| formula | case | theory | remark | result |
|---|---|---|---|---|
| Si(001)-2x1:H | reaction SnCl4(g) + H* → SnCl3* + HCl(g) (exchange with a surface group; the two bonds swap partners) at a surface Si atom, 2.36 nm² surface cell | r2SCAN+rVV10 | - | zero-point correction to the adsorption energy before reaction 0.01 eV |
| hydroxylated α-Al2O3(1-102), with 4.1 terminal OH and 4.1 bridging OH per nm² | reaction O-H* + SiMe3(NMe2) → O-SiMe3* + HNMe2 (first ligand exchange), 1.22 nm² surface cell | r2SCAN+rVV10 | other bonds change too | zero-point correction to the adsorption energy before reaction 0.04 eV; zero-point correction to the reaction energy (from the separated reactants to the separated products) 0.05 eV |
| α-cristobalite SiO₂(101) with 4.9 ≡Si-OH per nm² (one OH per surface Si bearing it) | etch step (*NH)(*O)2SiF + H2O(g) → (*O)2SiF(OH) + *NH2 (H2O breaking the Si-N back bond; NH in place of one of the site's O neighbours), 1.63 nm² surface cell | r2SCAN+rVV10 | - | zero-point correction to the adsorption energy before reaction 0.11 eV |
| Si(001)-2x1:Cl | reaction H2(g) + Cl* → H* + HCl(g) (exchange with a surface group; the two bonds swap partners) at a surface Ge atom next to Si, 2.36 nm² surface cell | r2SCAN+rVV10 | - | zero-point correction to the adsorption energy before reaction 0.04 eV |
| H-terminated 4H-SiC(0001̄) with bilayer steps | reaction NH2(g) + H* → NH3(g) (abstraction by a radical) at a surface Si atom at a step's edge, 2.62 nm² surface cell | r2SCAN+rVV10 | - | zero-point correction to the adsorption energy before reaction 0.05 eV; zero-point correction to the reaction energy (from the separated reactants to the separated products) 0.17 eV |
| Ge(111) whose top-layer Ge atoms each carry one Cl | etch step Cl2(g) → Cl (near the surface, with no covalent bond to it) + Cl (on its neighbour Ge), with the surface's Ge-Ge parted (the first reaction of Cl2 near the Ge-Ge back bond of (*Ge)3GeCl), 1.25 nm² surface cell | r2SCAN+rVV10 | - | zero-point correction to the adsorption energy before reaction 0.01 eV |
| hydroxylated monoclinic HfO2(001), with 7.6 bridging OH per nm² | etch step HCl(g) → Cl (on 1 Hf) + H (on 1 O) (HCl splitting its H-Cl bond, starting over Hf and O), 1.06 nm² cell | r2SCAN+rVV10 | - | zero-point correction to the adsorption energy before reaction 0.06 eV; zero-point correction to the reaction energy (from the separated reactants to the product) 0.14 eV |
| bare rutile SnO2(110) | reaction MoO2Cl2 → MoO2Cl* + Cl* (dissociative adsorption), 1.29 nm² surface cell | r2SCAN+rVV10 | sensitive to the slab's thickness | zero-point correction to the adsorption energy before reaction 0.04 eV; zero-point correction to the reaction energy (from the separated reactants to the product) 0.03 eV |